Calculated properties

Within r²SCAN, an O atom (bonded to 1 In and 2 Ga; 3.18 Å from the defect) at an O vacancy holding one H (charge +1; as H on metal; the missing O was bonded to 1 In, 1 Ga and 1 Zn; nearest metals Ga at 2.0 Å, In at 2.1 Å, Zn at 2.7 Å, In at 3.1 Å and Ga at 3.4 Å) in amorphous InGaZnO4 quenched at 270 K/ps (remark: not checked against measurements; a learned potential made the glass; without the cell's charged background, about 0.2 eV higher per unit of positive charge; with the core hole its sign may differ) is found to have an initial-state O 1s core-level binding energy shift relative to the O average in the defect-free film of 0.10 eV and an O 1s binding energy shift in the initial-state approximation, relative to the same atom without the defect of 0.10 eV.